Calculated properties

With DFT-r2SCAN, we obtain for a-Mg₀.₆₄Al₀.₂Si₀.₁₆O₁.₂₆ (remark: a learned potential made the glass) a formation energy per atom (ΔEf) of -2.907 eV per atom.
Calculations on amorphous Zr60Ti40 oxide with DFT-r2SCAN (remark: a learned potential made the glass) yield a static k value of 24.8.
With r2SCAN with HSE06's shift, we obtain for a-Ge₀.₂₃As₀.₁₇Se₀.₆ (remark: a learned potential made the glass; this method failed a lab check: Tauc gap, between like materials) a calculated Tauc gap of 1.58 eV.
Calculations on a-Ti₀.₈₉Si₀.₁₁O₂ with r2SCAN+rVV10 (remark: a learned potential made the glass) yield a density of 3.675 g/cm^3, an E-modulus of 106 GPa, an average coordination number of the cations of 5.40, a bond length (mean) of 1.909 Å and a formation energy per atom (E_form) of -3.24 eV per atom.
With r2SCAN with HSE06's shift, we obtain for amorphous aluminum lanthanum oxynitride (La/(Al+La) = 0.45, N/(N+O) = 0.23) (remark: a learned potential made the glass) a calculated Tauc gap of 3.91 eV and a refractive index at 633 nm of 2.023.
With r2SCAN with HSE06's shift, we obtain for amorphous Sb49Se51 (remark: a learned potential made the glass) a refractive index at 1550 nm of 3.846.
Calculations on a-Y₀.₅₅Hf₀.₄₅O₁.₇₂₅ with r2SCAN with HSE06's shift (remark: a learned potential made the glass) yield a calculated Tauc gap of 5.37 eV and a refractive index at 633 nm of 2.034.
Calculations on a-Ge₀.₀₇Sb₀.₅₄Te₀.₂₅Se₀.₁₄ with r2SCAN with HSE06's shift (remark: a learned potential made the glass) yield a refractive index at 1550 nm of 5.266.
Calculations on a-Si–C (86 at.% Si and 14 at.% C, 2.503 g/cm3) with r2SCAN+rVV10 (remark: a learned potential made the glass) yield an E-modulus of 139 GPa, a bond length (mean) of 2.236 Å, a formation energy per atom (E_form) of 0.266 eV per atom and a pressure (−Tr(σ)/3) of -0.31 GPa.
Calculations on a-Ge₀.₂₇Se₀.₇₃ with r2SCAN+rVV10 (remark: a learned potential made the glass) yield a density of 4.096 g/cm^3, an E-modulus of 14.2 GPa, a mean number of nearest neighbours of 2.54, a bond length (mean) of 2.375 Å and a formation energy per atom (E_form) of -0.164 eV per atom.
With a learned potential, we obtain for amorphous silicon strontium oxynitride (Sr/(Si+Sr) = 0.11, N/(N+O) = 0.12) a density of 2.594 g/cm^3, a total atomic number density of 69.28 atoms/nm³ and an average coordination number of the cations of 4.299.
With DFT-r2SCAN, we obtain for amorphous Co₀.₆₂Nb₀.₁₆Zr₀.₀₇B₀.₁₅ alloy (remark: a learned potential made the glass) a density of 8.345 g/cm^3, a mean number of nearest neighbours of 12.1, a bond length (mean) of 2.556 Å and a formation energy per atom (E_form) of -0.0610 eV per atom.
With DFT-r2SCAN, we obtain for amorphous Fe₀.₆₁Zr₀.₁Ta₀.₀₉Si₀.₂ alloy (remark: a learned potential made the glass) a density of 8.012 g/cm^3, a mean number of nearest neighbours of 12.3, a bond length (mean) of 2.676 Å and a formation energy per atom (E_form) of -0.122 eV per atom.
Calculations on a-Ti₀.₅₄Hf₀.₂₄Zr₀.₁₇Si₀.₀₅O₂ with r2SCAN with HSE06's shift (remark: a learned potential made the glass) yield a calculated Tauc gap of 4.30 eV and a refractive index at 633 nm of 2.239.
With DFT-r2SCAN, we obtain for amorphous Hf57La43 oxynitride with 28% N (remark: a learned potential made the glass) a static k value of 25.3.
With DFT-r2SCAN, we obtain for a-Hf₀.₃₉Zr₀.₃₆La₀.₂₅O₁.₈₇₅ (remark: a learned potential made the glass) a static k value of 22.9.
Calculations on a-Si-H-N (12 at.% H and 11 at.% N, balance Si, 2.346 g/cm3) with r2SCAN with HSE06's shift (remark: a learned potential made the glass; this method failed a lab check: refractive index) yield a refractive index at 633 nm of 3.753.
With r2SCAN+rVV10, we obtain for a-Hf₀.₃₅Zr₀.₂₉Al₀.₂Nb₀.₁₆O₁.₉₈ (remark: a learned potential made the glass) a density of 6.477 g/cm^3, an E-modulus of 130 GPa, an average coordination number of the cations of 6.09, a bond length (mean) of 2.058 Å and a formation energy per atom (E_form) of -3.45 eV per atom.
With r2SCAN+rVV10, we obtain for a-Hf₀.₅₅Si₀.₃₆Ta₀.₀₉O₂.₀₄₅ (remark: a learned potential made the glass) a density of 6.360 g/cm^3, an E-modulus of 91.3 GPa, an average coordination number of the cations of 5.25, a bond length (mean) of 1.949 Å and a formation energy per atom (E_form) of -3.34 eV per atom.
Calculations on a-Al₀.₃₇Nb₀.₃₄Hf₀.₂₉O₁.₉₈₅ with r2SCAN with HSE06's shift (remark: a learned potential made the glass) yield a calculated Tauc gap of 4.50 eV and a refractive index at 633 nm of 1.971.
With r2SCAN with HSE06's shift, we obtain for amorphous silicon aluminum boron oxynitride (Al/(Si+Al+B) = 0.38, B/(Si+Al+B) = 0.11, N/(N+O) = 0.41) (remark: a learned potential made the glass) a calculated Tauc gap of 5.13 eV and a refractive index at 633 nm of 1.755.
With r2SCAN+rVV10, we obtain for a-Si₀.₄₃Te₀.₅₇ (remark: a learned potential made the glass) a density of 4.194 g/cm^3, an E-modulus of 25.0 GPa, a mean number of nearest neighbours of 2.88, a bond length (mean) of 2.505 Å and a formation energy per atom (E_form) of 0.0429 eV per atom.
With r2SCAN+rVV10, we obtain for a-Si₀.₇₂Al₀.₂₈O₁.₈₆ (remark: a learned potential made the glass) a density of 2.383 g/cm^3, an E-modulus of 74.7 GPa, an average coordination number of the cations of 4.03, a bond length (mean) of 1.659 Å and a formation energy per atom (E_form) of -3.00 eV per atom.
With r2SCAN with HSE06's shift, we obtain for a-Al₀.₆₃Y₀.₂₄Hf₀.₁₃O₁.₅₆₅ (remark: a learned potential made the glass) a calculated Tauc gap of 5.85 eV and a refractive index at 633 nm of 1.825.